Crystal & Space group & Case & Theory & Remark & Result \\
\hline
hexagonal Cs2AgAuTe2 & P-6m2 & - & PET-MAD-S 1.6 (machine-learned potential) & - & softest optical mode frequency at q = 0 (negative if unstable) 29.44 1/cm \\
HfTiGe & Fmmm & - & DFT (PBEsol) & - & near-Fermi-level density of states (DOS, window half-width ≈ 0.4 eV) 0.855 states/eV per atom \\
monoclinic LaY3S6 & P2_1/m & (010)-oriented surface, 4.0 Å thick film & DFT (r2SCAN) & - & calculated band gap E_g 3.05 eV \\
monoclinic Ca2MnSnSe4 & P2/m & neutral vacant Se site (next to 3 Ca, 2 Mn and 1 Sn), cell size N_atoms = 32 & hybrid DFT (HSE06) & - & average nearest-neighbor outward relaxation at the defect site -0.012 Å; maximum host-atom displacement 0.605 Å \\
orthorhombic La2Au4GaGe3 & C222 & - & hybrid DFT (HSE06) & - & near-Fermi-level density of states (DOS, window half-width ≈ 0.4 eV) 0.292 states/eV per atom \\
hexagonal Ba3FeN3 & P6_3/m & O dopant on a N site, sublattice concentration 1/12 & hybrid DFT (HSE06) & - & near-Fermi-level density of states (DOS, window half-width ≈ 0.4 eV) 0.137 states/eV per atom; spin polarisation in the vicinity of the Fermi level 11.42 %; total magnetization of the cell 1 μ_B; largest local magnetic moment (spin contribution) 2.464 μ_B \\
monoclinic ordered Ba0.5Sr1.5Cu & C2/m & Au dopant on a Cu site (site 2 of 2), sublattice concentration 1/12 & hybrid DFT (HSE06) & - & near-Fermi-level density of states (DOS, window half-width ≈ 0.4 eV) 0.720 states/eV per atom \\
monoclinic Ti3C2N & C2/m & Hf dopant on a Ti site (site 2 of 2), sublattice concentration 1/15 & hybrid DFT (HSE06) & - & near-Fermi-level density of states (DOS, window half-width ≈ 0.4 eV) 0.199 states/eV per atom \\
hexagonal ZrNb3N4 & P-6m2 & - & hybrid DFT (HSE06) & - & calculated band gap E_g 0.00 eV \\
tetragonal BeZnTe2 & I-42d & (110)-oriented surface, 10.3 Å thick film & hybrid DFT (HSE06) & - & average distance from each atom to its closest neighbor 2.462 Å; film thickness t from the outermost nuclear positions 8.925 Å; minimum nearest-neighbour distance 2.363 Å \\
tetragonal ZnBr2 & I-42d & (110)-oriented surface, 10.2 Å thick film & DFT (r2SCAN) & - & calculated band gap E_g 3.70 eV \\
monoclinic BaSbSe2F & P2_1/c & two-dimensional (2D) nanosheet, number of layers: 1 & r²SCAN+rVV10 & - & E_vac − E_VBM 5.84 eV \\
triclinic Hf2ZrS4Se2 & P1 & Ti dopant on a Zr site, sublattice concentration 1/4 & HSE06+D3(BJ) & - & calculated largest eigenvalue gap in the neighborhood of the Fermi level 1.126 eV; calculated occupied-unoccupied gap 1.126 eV \\
monoclinic RhNiCu2 & C2/m & (010)-oriented surface, 3.8 Å thick film & SevenNet-l3i5 (machine-learned potential) & - & surface formation energy 1.87 J/m2 \\
PuAl4 & Imma & (100) surface, 4.4 Å film & r²SCAN+SOC & not the ground state & magnetic moment per atom 1.20 Bohr magnetons per atom \\
rhombohedral Li3In2 & R-3m & - & DFT (r2SCAN) & - & near-Fermi-level density of states (DOS, window half-width ≈ 0.2 eV) 0.197 states/eV per atom \\